Simulation summary

| crystal | symmetry | case | theory | ΔEf [eV/atom] |
|---|---|---|---|---|
| ThOsB₄ | No. 65 | spin polarisation off | r2SCAN+rVV10 | -0.56 |